LDA predicts that a Br dopant on an O site (Br_O) in β-cristobalite O2Si (I-42d) (on 1 of 16 sublattice sites) has a net magnetic moment of the simulation cell (spin only) of 1 μB and a largest local magnetic moment (spin contribution) of 0.061 μB. TASK predicts that a Mg dopant on a Si site (Mg_Si) in tetragonal HfO4Si (I41/amd) (on 1 of 6 sublattice sites) has a net magnetic moment of the simulation cell (spin only) of 2 μB and a largest local magnetic moment (spin contribution) of 0.222 μB. mBEEF predicts that Ni substituting for Zn in CsYZnTe3 (Cmcm) (1 in 6) has a net magnetic moment of the simulation cell (spin only) of 2 μB and a largest local magnetic moment (spin contribution) of 1.163 μB. r2SCAN+D3(BJ)-ATM gives a neutral Ga vacancy (V_Ga) (site 2 of 2) in rhombohedral Al3Ga2In2P7 (R3m) (42-atom host supercell) (remark: doubtful: the moment doesn't fit the electron count, so bands are partly filled on this k-mesh) a net magnetic moment of the simulation cell (spin only) of 2.112 μB and a largest local magnetic moment (spin contribution) of 0.376 μB. r2SCAN+rVV10 gives neutral antisite Bi on the Br sublattice (Bi_Br) in a sheet of BiBrSe (36-atom host supercell) a net magnetic moment of the simulation cell (spin only) of 2 μB. EV93 gives the neutral Li interstitial (Li_i) in tetragonal Ba3ClInS4 (I4/mcm) (36-atom host supercell) a net magnetic moment of the simulation cell (spin only) of 0.999 μB and a largest local magnetic moment (spin contribution) of 0.213 μB. mTASK gives a Ga dopant on a Pd site (Ga_Pd) in monoclinic PdSe3Sn (C2/m) (on 1 of 6 sublattice sites) a net magnetic moment of the simulation cell (spin only) of 1 μB and a largest local magnetic moment (spin contribution) of 0.253 μB. MGGAC gives a Na dopant on a Sr site (Na_Sr) in cubic ordered Sr0.25Ca0.75O (Pm-3m) (on 1 of 4 sublattice sites) a net magnetic moment of the simulation cell (spin only) of 1.035 μB and a largest local magnetic moment (spin contribution) of 0.094 μB. LDA gives a neutral C interstitial in MgB2C2 (Pnnm) (60-atom cell) (remark: doubtful: the moment doesn't fit the electron count, so bands are partly filled on this k-mesh) a net magnetic moment of the simulation cell (spin only) of 0.674 μB and a largest local magnetic moment (spin contribution) of 0.107 μB. AK13 gives a neutral Cu interstitial in GaAl4Sb5 (I-4) (30-atom cell) a net magnetic moment of the simulation cell (spin only) of 1.002 μB and a largest local magnetic moment (spin contribution) of 0.173 μB. LDA gives neutral interstitial Cr (Cr_i) in breathing pyrochlore Cr4CuGaS8 (28-atom host supercell) (remark: not the ground state) a net magnetic moment of the simulation cell (spin only) of 28.04 μB and a largest local magnetic moment (spin contribution) of 3.716 μB. r2SCAN+rVV10 predicts that a Pb dopant on an In site (Pb_In) (6-fold site) in monoclinic Ga2In2S3Te (Pm) (on 1 of 8 sublattice sites) has a net magnetic moment of the simulation cell (spin only) of 1 μB and a largest local magnetic moment (spin contribution) of 0.149 μB. rVV10 predicts that a neutral Si vacancy in BaAlSiF (P4/nmm) (32-atom cell) (remark: doubtful: the moment doesn't fit the electron count, so bands are partly filled on this k-mesh) has a net magnetic moment of the simulation cell (spin only) of 0.886 μB and a largest local magnetic moment (spin contribution) of 0.023 μB. r²SCAN predicts that a neutral S vacancy (V_S) (site 8 of 8) in a sheet of HfS8TiZr2 (36-atom host supercell) has a net magnetic moment of the simulation cell (spin only) of 2 μB and a largest local magnetic moment (spin contribution) of 0.520 μB. HSE06 predicts that a neutral Li interstitial in K4CdCl6 (R-3c) (44-atom cell) (remark: doubtful) has a net magnetic moment of the simulation cell (spin only) of 1 μB and a largest local magnetic moment (spin contribution) of 0.139 μB. rev-vdW-DF2 predicts that a Pt dopant on an Ag site (Pt_Ag) in orthorhombic AgC4N3 (Ima2) (on 1 of 6 sublattice sites) has a net magnetic moment of the simulation cell (spin only) of 1 μB and a largest local magnetic moment (spin contribution) of 0.489 μB.